Relaxed structures from a DFT study of Nb on W's site beside O on Se's site in free-standing monolayer 2H-WSe2

They can include metastable forms and reference structures, such as a clean host or a free molecule. Learned potentials proposed many of the starting structures, and made any amorphous part.

A slab (NbOSe71W35, charge +2, net moment 1 μB), relaxed in r2SCAN+rVV10:
108
Lattice="19.7951 0 0 -9.8975 17.143 0 0 0 19" pbc="T T F"
Se -0.001 1.946 7.676
Se 3.303 1.918 7.914
Se 16.494 1.915 7.913
Se -1.667 4.78 7.895
Se 1.668 4.776 7.898
Se 0 7.639 7.933
Se -8.23 16.162 7.938
Se 8.231 16.164 7.942
Se 6.599 1.908 7.971
Se 9.897 1.91 7.986
Se 13.198 1.909 7.972
Se 4.959 4.767 7.958
Se 8.252 4.763 7.985
Se 11.545 4.762 7.986
Se 14.834 4.767 7.958
Se -3.304 7.622 7.958
Se 3.306 7.624 7.957
Se 6.602 7.617 7.981
Se 9.897 7.617 7.994
Se 13.194 7.618 7.98
Se -4.949 10.471 7.983
Se -1.65 10.483 7.965
Se 1.65 10.482 7.966
Se 4.948 10.471 7.984
Se 8.25 10.471 7.988
Se 11.545 10.47 7.988
Se -6.577 13.313 7.958
Se -3.294 13.333 7.977
Se 0 13.336 7.975
Se 3.295 13.334 7.977
Se 6.578 13.311 7.958
Se 9.897 13.338 7.986
Se -4.933 16.189 7.955
Se -1.643 16.194 7.973
Se 1.643 16.193 7.973
Se 4.931 16.188 7.954
W -1.564 2.837 9.494
W 1.56 2.83 9.497
W 3.295 0.013 9.593
W 6.6 0 9.635
W 9.898 0.001 9.648
W 13.195 0.001 9.635
W 16.496 0.009 9.595
Nb 0.006 0.179 9.561
W 4.926 2.863 9.617
W 14.877 2.862 9.617
W -3.289 5.7 9.608
W 0.001 5.708 9.568
W 3.289 5.706 9.609
W 6.595 5.712 9.646
W 13.2 5.714 9.646
W -4.944 8.56 9.644
W -1.647 8.569 9.621
W 1.647 8.565 9.621
W 4.945 8.56 9.644
W -6.601 11.431 9.649
W -3.293 11.425 9.643
W 0 11.426 9.638
W 3.292 11.427 9.643
W 6.601 11.428 9.649
W -8.201 14.264 9.631
W -4.953 14.29 9.635
W -1.648 14.291 9.643
W 1.647 14.29 9.643
W 4.955 14.29 9.636
W 8.2 14.265 9.631
W 8.239 2.858 9.65
W 11.556 2.856 9.65
W 9.899 5.711 9.658
W 8.241 8.569 9.657
W 11.554 8.567 9.657
W 9.898 11.436 9.653
O -0.003 1.981 10.537
Se 3.19 1.926 11.236
Se 16.609 1.925 11.237
Se -1.604 4.694 11.229
Se 1.605 4.692 11.228
Se 6.565 1.907 11.301
Se 9.897 1.907 11.316
Se 13.233 1.909 11.3
Se 4.921 4.753 11.293
Se 8.24 4.759 11.321
Se 11.557 4.758 11.321
Se 14.873 4.753 11.293
Se -3.279 7.594 11.292
Se -0.001 7.586 11.271
Se 3.28 7.596 11.295
Se 6.587 7.611 11.32
Se 9.898 7.617 11.324
Se 13.209 7.612 11.321
Se -4.942 10.469 11.309
Se -1.644 10.463 11.304
Se 1.645 10.462 11.303
Se 4.941 10.468 11.309
Se 8.247 10.478 11.322
Se 11.549 10.478 11.32
Se -6.581 13.333 11.321
Se -3.3 13.337 11.306
Se -0.001 13.331 11.309
Se 3.301 13.338 11.306
Se 6.582 13.332 11.321
Se 9.898 13.362 11.292
Se -8.256 16.225 11.258
Se -4.966 16.211 11.287
Se -1.654 16.195 11.313
Se 1.655 16.194 11.313
Se 4.963 16.21 11.289
Se 8.257 16.227 11.256

A slab (NbOSe71W35, charge +1, net moment 2 μB), relaxed in r2SCAN+rVV10:
108
Lattice="19.7951 0 0 -9.8975 17.143 0 0 0 19" pbc="T T F"
Se -0.001 1.949 7.68
Se 3.3 1.92 7.918
Se 16.499 1.915 7.916
Se -1.667 4.782 7.898
Se 1.67 4.775 7.903
Se -0.001 7.636 7.936
Se -8.228 16.164 7.934
Se 8.23 16.168 7.94
Se 6.6 1.909 7.971
Se 9.896 1.909 7.985
Se 13.198 1.911 7.973
Se 4.957 4.765 7.961
Se 8.25 4.765 7.984
Se 11.546 4.762 7.985
Se 14.835 4.765 7.96
Se -3.302 7.623 7.96
Se 3.304 7.625 7.958
Se 6.603 7.618 7.982
Se 9.897 7.616 7.992
Se 13.193 7.62 7.98
Se -4.95 10.47 7.981
Se -1.651 10.484 7.966
Se 1.652 10.482 7.967
Se 4.948 10.47 7.982
Se 8.248 10.473 7.985
Se 11.548 10.471 7.986
Se -6.581 13.317 7.96
Se -3.293 13.334 7.975
Se -0.001 13.335 7.974
Se 3.294 13.335 7.976
Se 6.583 13.315 7.961
Se 9.896 13.333 7.984
Se -4.935 16.188 7.954
Se -1.645 16.195 7.973
Se 1.646 16.193 7.974
Se 4.931 16.187 7.954
W -1.56 2.842 9.499
W 1.554 2.829 9.502
W 3.296 0.015 9.593
W 6.595 0.001 9.633
W 9.899 0 9.645
W 13.198 0.004 9.634
W 16.492 0.009 9.595
Nb 0.01 0.168 9.557
W 4.927 2.859 9.618
W 8.24 2.861 9.648
W 11.552 2.857 9.648
W 14.88 2.858 9.617
W -3.292 5.701 9.61
W 0.002 5.705 9.569
W 3.29 5.71 9.611
W 6.592 5.712 9.645
W 13.202 5.716 9.644
W -4.943 8.561 9.642
W -1.645 8.571 9.621
W 1.645 8.565 9.621
W 4.944 8.56 9.643
W -6.597 11.432 9.647
W -3.297 11.426 9.641
W 0.001 11.425 9.636
W 3.295 11.43 9.641
W 6.596 11.428 9.647
W 9.898 11.43 9.65
W -8.213 14.268 9.629
W -4.95 14.289 9.634
W -1.647 14.292 9.641
W 1.645 14.29 9.641
W 4.954 14.288 9.634
W 8.21 14.273 9.63
W 9.899 5.709 9.655
W 8.244 8.573 9.655
W 11.551 8.568 9.654
O -0.006 1.975 10.537
Se 3.19 1.926 11.237
Se 16.612 1.923 11.237
Se -1.606 4.697 11.231
Se 1.608 4.694 11.23
Se 6.568 1.907 11.299
Se 9.896 1.905 11.312
Se 13.231 1.91 11.297
Se 4.921 4.752 11.291
Se 8.239 4.761 11.317
Se 11.558 4.758 11.316
Se 14.871 4.751 11.291
Se -3.279 7.596 11.291
Se -0.001 7.585 11.27
Se 3.28 7.599 11.295
Se 6.59 7.613 11.316
Se 9.897 7.616 11.32
Se 13.207 7.615 11.317
Se -4.943 10.469 11.307
Se -1.646 10.466 11.301
Se 1.647 10.464 11.3
Se 4.94 10.468 11.308
Se 8.246 10.481 11.318
Se 11.551 10.479 11.316
Se -6.586 13.338 11.314
Se -3.299 13.338 11.303
Se -0.001 13.33 11.306
Se 3.3 13.34 11.304
Se 6.587 13.335 11.315
Se 9.897 13.357 11.29
Se -8.255 16.227 11.26
Se -4.968 16.209 11.286
Se -1.656 16.197 11.308
Se 1.656 16.195 11.308
Se 4.963 16.208 11.288
Se 8.256 16.231 11.257

A slab (NbOSe71W35, charge +1), relaxed in r2SCAN+rVV10:
108
Lattice="19.7951 0 0 -9.8975 17.143 0 0 0 19" pbc="T T F"
Se -0.001 1.945 7.681
Se 3.305 1.917 7.914
Se 16.49 1.917 7.916
Se -1.664 4.773 7.905
Se 1.664 4.773 7.904
Se 0 7.639 7.936
Se -8.235 16.164 7.941
Se 8.235 16.165 7.941
Se 6.595 1.907 7.97
Se 9.898 1.912 7.982
Se 13.2 1.907 7.971
Se 4.959 4.77 7.956
Se 8.253 4.761 7.98
Se 11.543 4.761 7.981
Se 14.836 4.77 7.958
Se -3.304 7.62 7.96
Se 3.305 7.62 7.959
Se 6.598 7.616 7.977
Se 9.898 7.619 7.989
Se 13.197 7.616 7.978
Se -4.948 10.473 7.981
Se -1.648 10.48 7.965
Se 1.648 10.48 7.965
Se 4.949 10.474 7.981
Se 8.251 10.471 7.984
Se 11.544 10.471 7.984
Se -6.577 13.313 7.953
Se -3.297 13.332 7.975
Se 0.001 13.338 7.974
Se 3.297 13.333 7.975
Se 6.577 13.314 7.954
Se 9.898 13.344 7.985
Se -4.933 16.192 7.955
Se -1.641 16.192 7.969
Se 1.642 16.192 7.97
Se 4.934 16.192 7.956
W -1.566 2.824 9.5
W 1.566 2.824 9.499
W 3.291 0.013 9.592
W 9.898 0.003 9.643
W 16.505 0.013 9.594
Nb 0 0.186 9.563
W 4.923 2.87 9.615
W 8.237 2.857 9.644
W 11.558 2.857 9.645
W 14.872 2.87 9.617
W -3.287 5.7 9.61
W 0 5.713 9.573
W 3.287 5.7 9.609
W 6.598 5.71 9.641
W 13.198 5.71 9.642
W -4.944 8.564 9.641
W -1.649 8.566 9.621
W 1.649 8.566 9.621
W 4.944 8.564 9.64
W -3.289 11.425 9.639
W 0 11.429 9.635
W 3.29 11.425 9.639
W 6.604 11.431 9.645
W 9.898 11.44 9.648
W 13.191 11.431 9.645
W -8.195 14.264 9.629
W -4.956 14.292 9.632
W -1.65 14.291 9.639
W 1.651 14.291 9.639
W 4.957 14.292 9.633
W 8.195 14.265 9.629
W -3.292 17.141 9.631
W 3.292 17.141 9.633
W 9.898 5.714 9.651
W 8.239 8.567 9.651
W 11.556 8.567 9.651
O 0 1.984 10.546
Se 3.196 1.926 11.236
Se 16.6 1.926 11.238
Se -1.602 4.69 11.23
Se 1.603 4.69 11.229
Se 6.564 1.907 11.294
Se 9.897 1.909 11.308
Se 13.231 1.907 11.296
Se 4.925 4.757 11.291
Se 8.242 4.758 11.313
Se 11.553 4.758 11.314
Se 14.871 4.757 11.292
Se -3.282 7.595 11.291
Se 0.001 7.591 11.272
Se 3.283 7.595 11.29
Se 6.586 7.611 11.313
Se 9.898 7.619 11.315
Se 13.209 7.611 11.314
Se -4.942 10.472 11.304
Se -1.642 10.463 11.3
Se 1.643 10.463 11.3
Se 4.943 10.472 11.304
Se 8.249 10.477 11.313
Se 11.547 10.477 11.313
Se -6.58 13.332 11.319
Se -3.302 13.337 11.3
Se 0 13.334 11.303
Se 3.303 13.337 11.301
Se 6.581 13.332 11.319
Se 9.898 13.366 11.286
Se -8.259 16.226 11.257
Se -4.964 16.213 11.282
Se -1.651 16.194 11.308
Se 1.651 16.194 11.309
Se 4.964 16.213 11.283
Se 8.26 16.226 11.258

A slab (NbOSe71W35, net moment 1 μB), relaxed in r2SCAN+rVV10:
108
Lattice="19.7951 0 0 -9.8975 17.143 0 0 0 19" pbc="T T F"
Se 0 1.947 7.681
Se 3.301 1.918 7.917
Se 16.495 1.918 7.918
Se -1.667 4.775 7.905
Se 1.667 4.775 7.904
Se 0 7.638 7.938
Se -8.232 16.166 7.935
Se 8.231 16.166 7.936
Se 6.597 1.909 7.973
Se 9.898 1.91 7.986
Se 13.199 1.909 7.974
Se 4.959 4.768 7.96
Se 8.251 4.763 7.986
Se 11.545 4.762 7.986
Se 14.837 4.768 7.961
Se -3.304 7.622 7.962
Se 3.304 7.622 7.962
Se 6.601 7.619 7.983
Se 9.898 7.618 7.994
Se 13.195 7.618 7.983
Se -4.948 10.473 7.984
Se -1.65 10.482 7.969
Se 1.65 10.482 7.969
Se 4.949 10.473 7.983
Se 8.249 10.472 7.988
Se 11.546 10.472 7.988
Se -6.581 13.317 7.962
Se -3.296 13.334 7.978
Se 0.001 13.337 7.977
Se 3.296 13.334 7.978
Se 6.582 13.317 7.962
Se 9.897 13.336 7.986
Se -4.934 16.19 7.956
Se -1.643 16.193 7.975
Se 1.644 16.194 7.975
Se 4.934 16.19 7.957
W -1.56 2.829 9.502
W 1.56 2.829 9.501
W 3.295 0.013 9.592
W 6.599 0.001 9.633
W 9.898 0.002 9.646
W 13.196 0.001 9.634
W 16.5 0.014 9.593
Nb 0 0.17 9.556
W 4.922 2.864 9.617
W 8.24 2.858 9.648
W 11.556 2.858 9.648
W 14.874 2.864 9.618
W -3.29 5.703 9.611
W 0 5.708 9.571
W 3.29 5.703 9.611
W 6.595 5.712 9.644
W 13.201 5.712 9.645
W -4.943 8.564 9.643
W -1.647 8.567 9.623
W 1.647 8.567 9.622
W 4.944 8.564 9.643
W -6.598 11.431 9.648
W -3.294 11.428 9.642
W 0 11.428 9.637
W 3.295 11.427 9.642
W 6.599 11.43 9.648
W -8.209 14.272 9.629
W -4.953 14.291 9.634
W -1.648 14.291 9.642
W 1.649 14.291 9.642
W 4.954 14.291 9.635
W 8.209 14.272 9.63
W 9.898 5.712 9.656
W 8.243 8.57 9.655
W 11.552 8.57 9.655
W 9.898 11.431 9.65
O 0 1.977 10.541
Se 3.192 1.924 11.236
Se 16.604 1.924 11.237
Se -1.605 4.692 11.23
Se 1.605 4.692 11.229
Se 6.565 1.908 11.296
Se 9.898 1.907 11.311
Se 13.231 1.908 11.297
Se 4.923 4.754 11.291
Se 8.24 4.758 11.315
Se 11.555 4.759 11.316
Se 14.872 4.754 11.292
Se -3.281 7.596 11.292
Se 0 7.587 11.271
Se 3.281 7.596 11.291
Se 6.588 7.613 11.315
Se 9.898 7.618 11.319
Se 13.208 7.613 11.315
Se -4.942 10.471 11.307
Se -1.645 10.465 11.3
Se 1.645 10.464 11.3
Se 4.942 10.471 11.307
Se 8.246 10.479 11.317
Se 11.549 10.479 11.317
Se -6.586 13.337 11.315
Se -3.302 13.339 11.302
Se 0 13.333 11.305
Se 3.302 13.339 11.303
Se 6.587 13.337 11.315
Se 9.898 13.36 11.288
Se -8.259 16.231 11.26
Se -4.967 16.212 11.284
Se -1.655 16.195 11.308
Se 1.654 16.195 11.308
Se 4.967 16.211 11.285
Se 8.259 16.231 11.26

A slab (NbOSe71W35, charge +1), relaxed in HSE06:
108
Lattice="19.7233 0 0 -9.8616 17.0809 0 0 0 19" pbc="T T F"
Se 0 1.936 7.683
Se 3.295 1.913 7.91
Se 16.428 1.913 7.91
Se -1.66 4.757 7.898
Se 1.66 4.757 7.898
Se 0 7.612 7.927
Se -6.545 13.262 7.942
Se 6.545 13.262 7.942
Se 6.574 1.903 7.967
Se 9.862 1.906 7.978
Se 13.149 1.903 7.968
Se 8.223 4.746 7.975
Se 11.501 4.746 7.976
Se 4.943 4.754 7.951
Se 14.78 4.754 7.951
Se -3.293 7.594 7.951
Se 3.292 7.594 7.951
Se 6.576 7.589 7.971
Se 9.862 7.591 7.985
Se 13.148 7.589 7.971
Se -4.93 10.434 7.977
Se -1.643 10.444 7.957
Se 1.642 10.445 7.957
Se 4.93 10.435 7.977
Se 8.221 10.434 7.979
Se 11.503 10.434 7.979
Se -3.282 13.288 7.971
Se 0 13.291 7.968
Se 3.282 13.288 7.971
Se 9.862 13.301 7.989
Se -8.204 16.108 7.954
Se -4.914 16.135 7.954
Se -1.635 16.136 7.965
Se 1.635 16.136 7.965
Se 4.914 16.135 7.954
Se 8.203 16.108 7.954
W -1.566 2.817 9.494
W 1.566 2.817 9.493
W 3.286 0.022 9.589
W 6.582 0 9.625
W 9.862 0.004 9.636
W 13.141 0 9.626
W 16.437 0.021 9.59
Nb 0 0.209 9.572
W 4.905 2.86 9.608
W 8.21 2.85 9.637
W 11.513 2.85 9.638
W 14.818 2.86 9.609
W -3.279 5.683 9.599
W 0 5.692 9.562
W 3.279 5.683 9.598
W 6.574 5.693 9.632
W 9.862 5.692 9.643
W 13.149 5.693 9.633
W -4.927 8.53 9.631
W -1.642 8.537 9.609
W 1.642 8.537 9.609
W 4.927 8.53 9.63
W 8.209 8.539 9.642
W 11.515 8.539 9.642
W -6.58 11.394 9.636
W -3.277 11.385 9.63
W 0 11.387 9.625
W 3.277 11.385 9.63
W 6.58 11.394 9.636
W 9.862 11.395 9.64
W -8.143 14.201 9.625
W -4.941 14.238 9.625
W -1.641 14.243 9.631
W 1.641 14.243 9.631
W 4.941 14.238 9.625
W 8.143 14.201 9.625
O 0 1.976 10.538
Se 3.189 1.926 11.231
Se 16.535 1.926 11.231
Se -1.599 4.679 11.215
Se 1.599 4.679 11.215
Se -8.222 16.159 11.242
Se 8.222 16.159 11.242
Se 6.543 1.904 11.283
Se 9.862 1.903 11.298
Se 13.18 1.904 11.284
Se 4.908 4.743 11.279
Se 8.211 4.743 11.303
Se 11.512 4.743 11.303
Se 14.815 4.743 11.279
Se -3.269 7.569 11.277
Se 0 7.564 11.257
Se 3.269 7.569 11.276
Se 6.562 7.584 11.302
Se 9.862 7.591 11.302
Se 13.161 7.584 11.302
Se -4.923 10.432 11.289
Se -1.637 10.426 11.286
Se 1.637 10.426 11.286
Se 4.923 10.432 11.289
Se 8.217 10.439 11.302
Se 11.506 10.439 11.302
Se -6.546 13.277 11.317
Se -3.287 13.29 11.287
Se 0 13.284 11.291
Se 3.287 13.29 11.287
Se 6.546 13.277 11.317
Se 9.862 13.318 11.269
Se -1.644 16.137 11.298
Se 1.644 16.137 11.298
Se -4.942 16.154 11.273
Se 4.942 16.154 11.273

A slab (NbOSe71W35, net moment 1 μB), relaxed in HSE06:
108
Lattice="19.7233 0 0 -9.8616 17.0809 0 0 0 19" pbc="T T F"
Se 0 1.941 7.69
Se 3.289 1.912 7.918
Se 16.435 1.912 7.918
Se -1.661 4.757 7.905
Se 1.661 4.757 7.904
Se 0 7.609 7.937
Se -8.204 16.111 7.945
Se 8.204 16.111 7.945
Se 6.573 1.903 7.972
Se 9.862 1.904 7.984
Se 13.15 1.903 7.973
Se 8.221 4.746 7.983
Se 11.502 4.746 7.984
Se 4.941 4.751 7.959
Se 14.782 4.751 7.959
Se -3.292 7.594 7.96
Se 3.292 7.594 7.96
Se 6.577 7.591 7.981
Se 9.862 7.591 7.991
Se 13.146 7.591 7.981
Se -4.93 10.434 7.981
Se -1.644 10.445 7.967
Se 1.644 10.444 7.967
Se 4.93 10.434 7.981
Se 8.218 10.435 7.985
Se 11.505 10.434 7.985
Se -6.554 13.268 7.958
Se -3.283 13.287 7.976
Se 0 13.289 7.975
Se 3.283 13.287 7.976
Se 6.554 13.268 7.958
Se 9.862 13.289 7.99
Se -4.917 16.132 7.957
Se -1.638 16.136 7.974
Se 1.638 16.136 7.974
Se 4.917 16.132 7.957
W -1.558 2.822 9.502
W 1.558 2.822 9.502
W 3.287 0.018 9.592
W 6.574 0.002 9.629
W 9.862 0.003 9.64
W 13.149 0.002 9.63
W 16.437 0.018 9.592
Nb 0 0.18 9.563
W 8.211 2.849 9.643
W 11.512 2.849 9.643
W 4.905 2.854 9.613
W 14.819 2.854 9.614
W -3.28 5.683 9.606
W 0 5.687 9.567
W 3.28 5.683 9.606
W 6.571 5.692 9.639
W 9.862 5.692 9.649
W 13.152 5.692 9.639
W -4.925 8.532 9.637
W -1.641 8.536 9.617
W 1.641 8.536 9.617
W 4.925 8.532 9.637
W 8.214 8.54 9.649
W 11.51 8.54 9.649
W -6.573 11.389 9.642
W -3.283 11.387 9.636
W 0 11.387 9.632
W 3.283 11.387 9.636
W 6.573 11.389 9.642
W 9.862 11.386 9.645
W -8.17 14.215 9.627
W -4.935 14.238 9.63
W -1.642 14.24 9.637
W 1.642 14.24 9.637
W 4.935 14.238 9.63
W 8.17 14.215 9.627
O 0 1.969 10.534
Se 3.184 1.921 11.233
Se 16.539 1.92 11.233
Se -1.601 4.679 11.223
Se 1.601 4.679 11.223
Se 6.542 1.903 11.288
Se 9.862 1.901 11.302
Se 13.181 1.903 11.288
Se 4.907 4.738 11.283
Se 8.21 4.742 11.306
Se 11.513 4.742 11.306
Se 14.816 4.738 11.283
Se -3.269 7.569 11.283
Se 0 7.56 11.262
Se 3.269 7.569 11.283
Se 6.564 7.586 11.305
Se 9.862 7.591 11.309
Se 13.159 7.586 11.305
Se -4.923 10.432 11.298
Se -1.639 10.427 11.29
Se 1.639 10.427 11.29
Se 4.923 10.432 11.298
Se 8.215 10.441 11.308
Se 11.508 10.441 11.308
Se -6.557 13.285 11.31
Se -3.288 13.29 11.294
Se 0 13.284 11.296
Se 3.288 13.29 11.294
Se 6.557 13.285 11.31
Se 9.862 13.309 11.278
Se -1.648 16.137 11.299
Se 1.648 16.137 11.299
Se -8.226 16.168 11.252
Se -4.948 16.152 11.278
Se 4.948 16.153 11.278
Se 8.226 16.168 11.252

A slab (NbOSe71W35, charge -1), relaxed in r2SCAN+rVV10:
108
Lattice="19.7951 0 0 -9.8975 17.143 0 0 0 19" pbc="T T F"
Se 0.002 1.941 7.679
Se 3.294 1.918 7.92
Se 16.503 1.918 7.915
Se -1.664 4.77 7.905
Se 1.666 4.771 7.907
Se 0 7.633 7.941
Se -8.232 16.166 7.901
Se -4.938 16.188 7.949
Se 4.939 16.187 7.945
Se 8.234 16.166 7.899
Se 6.594 1.91 7.972
Se 9.897 1.91 7.985
Se 13.2 1.91 7.967
Se 4.956 4.767 7.964
Se 8.249 4.763 7.99
Se 11.545 4.764 7.988
Se 14.839 4.767 7.959
Se -3.303 7.621 7.964
Se 3.303 7.621 7.966
Se 6.6 7.62 7.989
Se 9.897 7.618 7.995
Se 13.194 7.62 7.987
Se -4.949 10.474 7.981
Se -1.651 10.48 7.972
Se 1.651 10.48 7.972
Se 4.949 10.473 7.982
Se 8.248 10.472 7.988
Se 11.548 10.472 7.988
Se -6.597 13.325 7.969
Se -3.299 13.332 7.974
Se 0 13.335 7.975
Se 3.298 13.332 7.973
Se 6.598 13.325 7.967
Se 9.898 13.324 7.966
Se -1.648 16.193 7.975
Se 1.646 16.192 7.972
Nb 0.001 0.12 9.523
W -1.545 2.825 9.501
W 1.547 2.826 9.504
W 3.289 0.005 9.583
W 6.591 0.002 9.63
W 9.898 0.001 9.642
W 13.204 0.001 9.626
W 16.507 0.006 9.579
W 4.921 2.861 9.617
W 8.239 2.856 9.648
W 11.556 2.856 9.645
W 14.874 2.86 9.611
W -3.289 5.701 9.611
W 0 5.702 9.573
W 3.289 5.702 9.615
W 6.591 5.712 9.648
W 13.204 5.711 9.644
W -4.941 8.567 9.644
W -1.646 8.564 9.624
W 1.646 8.564 9.625
W 4.942 8.567 9.646
W -6.595 11.43 9.646
W -3.298 11.428 9.641
W 0 11.428 9.637
W 3.298 11.428 9.64
W 6.595 11.431 9.645
W 9.898 11.432 9.646
W -8.252 14.292 9.617
W -4.952 14.292 9.629
W -1.65 14.287 9.639
W 1.65 14.287 9.637
W 4.953 14.292 9.626
W 8.253 14.292 9.616
W 9.898 5.712 9.657
W 8.246 8.571 9.657
W 11.549 8.571 9.656
O 0 1.964 10.535
Se 3.186 1.914 11.228
Se 16.608 1.914 11.224
Se -1.606 4.685 11.231
Se 1.605 4.686 11.234
Se 6.562 1.905 11.295
Se 9.899 1.904 11.307
Se 13.235 1.905 11.29
Se 4.921 4.75 11.293
Se 14.874 4.748 11.288
Se 8.239 4.757 11.315
Se 11.558 4.756 11.313
Se -3.281 7.594 11.292
Se 0 7.583 11.272
Se 3.281 7.596 11.294
Se 6.588 7.615 11.315
Se 9.898 7.619 11.321
Se 13.207 7.614 11.313
Se -4.944 10.475 11.308
Se -1.647 10.465 11.298
Se 1.647 10.466 11.298
Se 4.944 10.476 11.308
Se 8.246 10.485 11.314
Se 11.549 10.484 11.314
Se -3.306 13.34 11.3
Se 0.001 13.334 11.302
Se 3.307 13.341 11.298
Se -6.608 13.353 11.295
Se 6.608 13.354 11.294
Se 9.897 13.358 11.29
Se -8.272 16.244 11.263
Se -4.978 16.21 11.279
Se -1.659 16.195 11.301
Se 1.66 16.195 11.299
Se 4.978 16.211 11.274
Se 8.271 16.245 11.26

A slab (NbOSe71W35, charge -1), relaxed in HSE06:
108
Lattice="19.7233 0 0 -9.8616 17.0809 0 0 0 19" pbc="T T F"
Se 0 1.932 7.689
Se 3.282 1.909 7.92
Se 16.442 1.91 7.919
Se -1.658 4.752 7.907
Se 1.659 4.751 7.908
Se 0.001 7.606 7.941
Se -8.206 16.111 7.906
Se -4.92 16.128 7.95
Se 4.921 16.128 7.949
Se 8.205 16.11 7.906
Se 6.572 1.902 7.97
Se 9.862 1.903 7.984
Se 13.152 1.903 7.969
Se 4.939 4.749 7.96
Se 8.22 4.746 7.987
Se 11.504 4.747 7.986
Se 14.786 4.75 7.96
Se -3.29 7.594 7.964
Se 3.291 7.593 7.964
Se 6.576 7.593 7.986
Se 9.862 7.592 7.993
Se 13.147 7.593 7.985
Se -4.932 10.437 7.981
Se -1.645 10.443 7.972
Se 1.645 10.443 7.971
Se 4.932 10.436 7.981
Se 8.218 10.435 7.987
Se 11.506 10.436 7.987
Se -6.575 13.279 7.97
Se -3.287 13.284 7.975
Se 0 13.287 7.976
Se 3.287 13.284 7.974
Se 6.575 13.278 7.969
Se 9.862 13.278 7.967
Se -1.64 16.133 7.974
Se 1.641 16.134 7.974
Nb 0 0.12 9.526
W -1.544 2.815 9.502
W 1.544 2.814 9.503
W 3.278 0.006 9.581
W 6.569 0.001 9.625
W 9.862 0.001 9.638
W 13.156 0.002 9.625
W 16.444 0.007 9.581
W 8.21 2.846 9.641
W 11.514 2.847 9.641
W 4.905 2.851 9.611
W 14.819 2.852 9.61
W -3.277 5.681 9.608
W 0.001 5.683 9.57
W 3.279 5.681 9.608
W 6.568 5.691 9.64
W 13.156 5.692 9.64
W -4.924 8.536 9.639
W -1.639 8.534 9.62
W 1.64 8.534 9.62
W 4.924 8.536 9.639
W -6.572 11.39 9.641
W -3.287 11.387 9.637
W 0 11.386 9.633
W 3.287 11.386 9.637
W 6.571 11.39 9.641
W 9.862 11.392 9.641
W -4.934 14.24 9.626
W -1.645 14.235 9.636
W 1.645 14.236 9.635
W 4.935 14.241 9.625
W 8.224 14.24 9.615
W 11.499 14.24 9.615
W 9.862 5.693 9.651
W 8.216 8.54 9.65
W 11.508 8.541 9.65
O -0.001 1.953 10.527
Se 3.18 1.908 11.221
Se 16.543 1.908 11.22
Se -1.6 4.672 11.225
Se 1.601 4.671 11.225
Se 6.54 1.899 11.285
Se 9.862 1.898 11.299
Se 13.185 1.9 11.284
Se 4.905 4.732 11.282
Se 8.209 4.741 11.305
Se 11.515 4.741 11.304
Se 14.819 4.733 11.282
Se -3.269 7.568 11.284
Se 0.001 7.556 11.264
Se 3.27 7.567 11.283
Se 6.564 7.587 11.304
Se 9.862 7.592 11.311
Se 13.159 7.587 11.304
Se -4.927 10.437 11.3
Se -1.641 10.428 11.29
Se 1.641 10.428 11.29
Se 4.927 10.437 11.3
Se 8.217 10.446 11.304
Se 11.507 10.447 11.305
Se -6.585 13.306 11.288
Se -3.295 13.291 11.293
Se 0 13.285 11.295
Se 3.295 13.292 11.292
Se 6.585 13.305 11.288
Se 9.861 13.309 11.284
Se -1.652 16.136 11.293
Se 1.654 16.137 11.293
Se -8.241 16.186 11.256
Se -4.958 16.151 11.271
Se 4.959 16.151 11.271
Se 8.24 16.185 11.256
